DFT results

We ran PBE+D4 on a slab model of the (11-20) surface of SrLa (~12 Å thick, outermost Sr replaced by Ca) and found that its work function is 2.81 eV.
We ran DFT (PBE) on Hg2ZnTe2S (space group Cm) and found that its shear modulus (Hill average) is 16.58 GPa, its Young's modulus (Hill average) is 43.85 GPa, its highest zone-centre vibration of the computed cell is 274.6 cm⁻¹, its energy of mixing from Hg2ZnTe3 and Hg2ZnS3 in the Imm2 structure is 17.39 meV/atom, its Poisson's ratio (Hill average) is 0.323 and its longitudinal speed of sound in a polycrystal is 3.053 km/s.
When AuCuIn8 (space group C222) is calculated with PET-OMAD-S (machine-learned potential), the lowest optical phonon at the zone centre (negative if imaginary) is 25.09 cm⁻¹.
In experiments on bulk RbBr (Fm-3m), the band gap is 7.7 eV (single crystal). When B2 rubidium bromide (110) (d_slab = 11.5 Å) is calculated with PBE+D4, the calculated smallest direct gap is 3.658 eV.